{"formula": "isolated Ag adatom at the B-type step (triangular microfacet) on Ir(111)", "xc": "PBEsol", "remark": "the same calculation in r2SCAN+rVV10 missed its lab check on barriers", "hop barrier on the terrace at the top of the step [eV]": 0.119, "step-edge diffusion barrier (hopping along the step's foot) [eV]": 0.462, "hopping barrier for interlayer transport down the step, measured from the upper-edge site [eV]": 0.352, "Schwoebel barrier for hopping over the step edge (descent saddle less terrace saddle) [eV]": 0.190}
{"formula": "AlN", "case": "complex formed by a Si-on-Al substitution and a N-site vacancy, charge -3, spin 1/2, about Cs symmetry, nucleus: Al with 3 N at 1.91 to 1.93 Å and 1 Si at 2.33 Å, 2.33 Å from the atom with the most spin, mean of 2 alike", "xc": "DD-PBE0 on HSE06 geometries", "remark": "the isotropic part lacks core polarization", "isotropic component of the aluminum-27 hyperfine interaction [MHz]": 90.1, "²⁷Al anisotropic hyperfine constant b (A∥ = a + 2b) [MHz]": 8.85}
{"formula": "Ni3Si", "sg": "#221", "case": "Ir-on-Ni substitution, rich limits set by the pure elements or spontaneous vacancies, ignoring other compounds", "xc": "RPBE on r2SCAN geometries", "remark": "not checked against measurements", "solution energy of Ir under Ni-rich conditions, relative to bulk Ir [eV]": 0.33, "solution energy of Ir under Si-rich conditions, relative to bulk Ir [eV]": -0.24}
{"formula": "alpha-Al2O3", "sg": "R-3c", "case": "Ca on Al's site next to interstitial H, charge +2, spin 1, about C1 symmetry, nucleus: O with 4 Al at 1.87 to 2.19 Å and 1 O at 2.15 Å, with the most spin", "xc": "DD-PBE0 on HSE06 geometries", "a_iso(¹⁷O) [MHz]": -31.5, "¹⁷O anisotropic HFCC A_aniso (A∥ = A_iso + 2A_aniso) [MHz]": -45.0, "¹⁷O quadrupole coupling constant [MHz]": -9.63, "Voronoi spin population of the atom [electrons]": 0.549}
{"formula": "a-In-Zn-O (cation ratio In:Zn = 5:1)", "case": "O atom (neighbours Zn at 1.95 Å (which has 5 O), Zn at 2.04 Å (5 O), In at 2.18 Å (5 O), In at 2.24 Å (6 O)), defect-free, quenched sample 5, rearranged to a lower form, 1 eV broadening, energy scale calibrated to ZnO's measured peak", "xc": "r2SCAN with a full core hole", "remark": "such values missed their lab check; a learned potential made the glass", "O K-edge absorption onset at a cross section of 0.25 Mb [eV]": 532.08, "center of mass of the O K-edge XAS spectrum between 528 and 548 eV [eV]": 538.23, "oxygen K-edge absorption peak energy (1st of 3 peaks) [eV]": 534.8, "position of the 2nd of 3 oxygen K-edge absorption peaks [eV]": 537.2, "O K-edge photoabsorption peak location (no. 3 of 3) [eV]": 546.2}
{"formula": "isolated Ru_ad on Ag(111) (biaxial tension, ε = 3%)", "xc": "r2SCAN+rVV10", "nearest-neighbor Ag distance at the lowest-energy site [Å]": 2.67, "adsorption height at the most stable site, measured from the clean surface's topmost atom [Å]": 1.94, "net atomic charge from Bader analysis at the most stable site [e]": 0.15, "absolute Hirshfeld spin moment of the adatom at its most stable site [μ_B]": 2.89, "ΔE(hcp − fcc) [eV]": 0.018}
{"formula": "IrO2", "sg": "#136", "case": "vacancy-mediated migration of Mo, on Ir's site, paired with a vacancy of Ir", "xc": "r²SCAN", "Bader charge of Mo in the lowest-energy configuration [e]": 2.72, "μ(Mo) in the lowest-energy state [μ_B]": 0, "ΔV_rel (ground state) [Å³]": -0.6, "shortest Mo-O distance in the lowest-energy state [Å]": 1.77}
{"formula": "bare Ge(001)-2×1 surface", "case": "reaction Si2H6(g) → Si2H5* + H* (dissociative adsorption) at neighbouring atoms of two dimers in one row (bare Ge and bare Ge), 2.56 nm² cell", "xc": "transition-state theory on HSE06-D3(BJ)//r2SCAN+rVV10", "remark": "r2SCAN+rVV10 missed its lab check on barriers", "log10 of the gas-surface reaction rate in s⁻¹ per free site at a reactant gas pressure of 1 Torr and 300 °C": 1.9, "log10 of the gas-surface reaction rate in s⁻¹ per free site at a reactant gas pressure of 1 Torr and 400 °C": 1.8, "log10 of the gas-surface reaction rate in s⁻¹ per free site at a reactant gas pressure of 1 Torr and 500 °C": 1.7, "log10 of the rate coefficient in s⁻¹ for crossing the barrier out of the adsorbed state at 300 °C": 6.7, "log10 of the rate coefficient in s⁻¹ for crossing the barrier out of the adsorbed state at 400 °C": 7.4, "log10 of the rate coefficient in s⁻¹ for crossing the barrier out of the adsorbed state at 500 °C": 7.9}
{"formula": "sphalerite (ZnS)", "case": "complex formed by a S-site vacancy and a H interstitial, charge +1, C2v symmetry, local vibrational mode: the 2nd highest of 3, a bend or wag of H across its bonds to Zn and Zn", "xc": "PBEsol at r2SCAN's lattice", "harmonic vibrational frequency (64-site supercell, single k-point) [cm^-1]": 764}
{"formula": "alpha-quartz SiO2", "sg": "P3221", "case": "N on O's site next to interstitial Na, charge -1, spin 1/2, about C1 symmetry, nucleus: Si with 4 O at 1.66 to 1.76 Å, with the most spin", "xc": "PBEsol on HSE06 geometries", "remark": "this charge is never the stable one", "Voronoi spin population of the atom [electrons]": 0.410}
{"formula": "a-In-Zn-O (cation ratio In:Zn = 1:3)", "case": "O atom (bonded to 1 In and 3 Zn; 3.64 Å from the defect) at an O vacancy (charge +2; the missing O was bonded to 1 In and 3 Zn; nearest metals Zn at 2.1 Å, Zn at 2.1 Å, In at 2.5 Å, Zn at 2.8 Å and In at 3.3 Å)", "xc": "r²SCAN", "remark": "such values missed their lab check; a learned potential made the glass", "¹⁷O C_Q [MHz]": -2.70, "asymmetry parameter of the nuclear quadrupole interaction": 0.61}
{"formula": "monoclinic ZrO2", "sg": "#14", "case": "complex formed by a C-on-O substitution and a Cl-on-O substitution, charge +3, on the O site with 3 Zr at 2.05 to 2.16 Å, atom: Zr with 5 O at 2.04 to 2.21 Å, 1 Cl at 2.45 Å and 1 C at 2.52 Å, 2.2 Å from the defect", "xc": "r2SCAN ΔSCF", "remark": "such values missed their lab check, which had only other elements", "Zr 3d core-electron binding energy shift (ΔCEBE) relative to the pristine lattice [eV]": 0.16, "initial-state Zr 3d binding-energy shift with respect to the pristine crystal [eV]": 0.55, "final-state term of the Zr 3d CLS (referenced to the defect-free bulk) [eV]": -0.39}